Computed values

## tetragonal Mn4NiTa5 [P4/mmm], +3% biaxial strain in the (001) plane, other dimensions held
DFT (r2SCAN) results
mean nearest-neighbour distance: 2.684 angstrom
min. Ta–1NN distance: 2.668 angstrom
longest Ta–neighbour distance in the first coordination sphere: 2.709 angstrom

## Sc3Ga2N5 [I-4m2], on the lattice of In3Ga2N5
DFT (r2SCAN) results
mean nearest-neighbour distance: 2.069 angstrom
mean bond length between the Sc site and its 4 nearest neighbours: 2.124 angstrom

## orthorhombic SnTi2W [Cmcm], +0.75% shear strain between [010] and [001]
DFT (r2SCAN) results
mean nearest-neighbour distance: 2.739 angstrom
min. Sn–1NN distance: 2.758 angstrom
longest Sn–neighbour distance in the first coordination sphere: 3.156 angstrom

## tetragonal CoTa4W5 [P4/mmm], on the lattice of Ta4NbW5
DFT (r2SCAN) results
mean nearest-neighbour distance: 2.775 angstrom
mean bond length between the Co site and its 8 nearest neighbours: 2.690 angstrom